First-principles data

At the HSE06 level, Y3Ga5HfO14 [P321] shows a theoretical least direct gap of 5.51 eV, a theoretical band gap with spin-orbit coupling of 5.50 eV and a theoretical least direct gap with spin-orbit coupling of 5.51 eV.